Zn interstitial migration in theta-alumina (path: the lowest for long-range travel along one line, charge 0) was studied in PBEsol (remark: a rival form or path lies close; not checked against measurements), where its volume of migration, defined as +∂Em/∂p equals 4.5 Å3, its ∂Em/∂ε_biax in the (001) plane, tensile strain positive equals -48 meV/% and its strain derivative of the migration barrier for uniaxial stress along [100] (tensile strain positive) equals -25 meV/%. Within r2SCAN, Pd interstitial migration in zinc oxide (path: the lowest for long-range travel, charge 0) (remark: a rival form or path lies close; not checked against measurements) is found to have a volume of migration, defined as +∂Em/∂p of 0.4 Å3, a ∂Em/∂ε_biax in the (001) plane, tensile strain positive of -7 meV/%, a minimum strain derivative of the migration barrier over orientations, uniaxial stress along [100] (tensile strain positive) of -7 meV/% and an upper limit over orientations of the slope of hopping barrier versus tensile strain, uniaxial loading along [100] of 3 meV/%. Within PBEsol, Mo migration by the vacancy mechanism in W (Im-3m) (path: the lowest for long-range travel, on W's site, paired with a vacancy of W) (remark: a rival form or path lies close; this method missed its lab check) is found to have a volume of migration, defined as +∂Em/∂p of 0.6 Å3, a dE_m/dε for in-plane biaxial strain, (110) plane (ε > 0 in tension, min. over orientations) of -71 meV/%, a highest slope of migration energy vs. tensile biaxial strain in the (110) plane among hop orientations of 43 meV/% and a strain derivative of the migration barrier for uniaxial stress along [100] (tensile strain positive) of -5 meV/%. Within HSE06, Ga interstitial migration in indium phosphide (path: the lowest for long-range travel, charge +3) (remark: the same calculation in r2SCAN missed its lab check) is found to have a volume of migration, defined as +∂Em/∂p of 9.6 Å3, a dE_m/dε for in-plane biaxial strain, (001) plane (ε > 0 in tension, min. over orientations) of -59 meV/%, a highest slope of migration energy vs. tensile biaxial strain in the (001) plane among hop orientations of 2 meV/%, a minimum strain derivative of the migration barrier over orientations, uniaxial stress along [110] (tensile strain positive) of -29 meV/% and an upper limit over orientations of the slope of hopping barrier versus tensile strain, uniaxial loading along [110] of 23 meV/%.